* Al1 O8 Ti2 V1 in I-4: DFT (PBE) density ρ 4.326 g cm⁻³, average nearest-neighbor distance 1.818 Å, lattice parameter a 4.732 Å, c-axis length 10.34 Å, mean Ti-site bond distance (CN = 8) 2.128 Å